At the PET-MAD-S 1.6 (machine-learned potential) level, Ge2BiSbTe5 (#1) (P1 ordering, 67% unlike pairs) (remark: doubtful: the cells may differ in a second way, such as a distortion that only some of them made, so their differences needn't come from the stated change) shows a relative energy vs. Cm ordering of -2.719 meV atom⁻¹.

According to r²SCAN, GaAlAs2 (Pm) has a relative energy vs. Cm ordering of 0.449 meV atom⁻¹.

At the r2SCAN+rVV10 level, ordered Sc0.5Al0.25Ga0.25N (#2) (P-1 ordering, 80% unlike pairs) (remark: doubtful: it includes the strain energy of another functional's geometry) shows a relative energy vs. Cm ordering of 3.036 meV atom⁻¹.

According to vdW-DF-cx, Sn5Ge3O8 (P4mm) (P4mm order with 33% unlike pairs) (remark: doubtful: it includes the strain energy of another functional's geometry) has a relative energy vs. Cm ordering of -1.401 meV atom⁻¹.

According to HSE, In5NP3As (Cc) (Cc order with 47% unlike pairs) (remark: doubtful: it includes the strain energy of another functional's geometry) has a relative energy vs. Cm ordering of 0.439 meV atom⁻¹.

According to Stillinger-Weber (force field), Cd2SSe (Pmn21) has a relative energy vs. Cm ordering of -0.059 meV atom⁻¹.

According to GGA-PBEsol, WMoN2 (Pmma) (remark: doubtful: it includes the strain energy of another functional's geometry) has a relative energy vs. Cm ordering of 6.987 meV atom⁻¹.

At the HSEsol level, ordered Ta0.25Nb0.75P (#1) (P1 ordering, 50% unlike pairs) (remark: doubtful: it includes the strain energy of another functional's geometry) shows a relative energy vs. Cm ordering of 0.256 meV atom⁻¹.

According to MS2, GeSiN2O (P1) (P1 order with 52% unlike pairs) (remark: doubtful: it includes the strain energy of another functional's geometry) has a relative energy vs. Cm ordering of -3.277 meV atom⁻¹.

At the PET-OMAD-S (machine-learned potential) level, InGaAlAs3 (#31) shows a relative energy vs. Cm ordering of 5.815 meV atom⁻¹.

At the PET-OMat-S (machine-learned potential) level, ordered In0.25Ga0.5Al0.25Sb (#1) (P1 ordering, 60% unlike pairs) shows a relative energy vs. Cm ordering of -0.130 meV atom⁻¹.

At the GGA-PBEsol level, Sc2GeSiO7 (#12) (C2/m ordering, 100% unlike pairs) shows a relative energy vs. Cm ordering of 0.756 meV atom⁻¹.

At the revTPSS level, SnGeSi6 (P1) (P1 order with 67% unlike pairs) (remark: doubtful: it includes the strain energy of another functional's geometry) shows a relative energy vs. Cm ordering of -0.955 meV atom⁻¹.

According to GGA-PBEsol, InGaAlSb3 (#1) (P1 ordering, 56% unlike pairs) has a relative energy vs. Cm ordering of 0.139 meV atom⁻¹.

At the GGA-PBEsol level, In2SbAs (P1) shows a relative energy vs. Cm ordering of 1.352 meV atom⁻¹.

According to PET-OMAD-S (machine-learned potential), HfNbN2 (#12) (chemically ordered, C2/m) has a relative energy vs. Cm ordering of -13.06 meV atom⁻¹.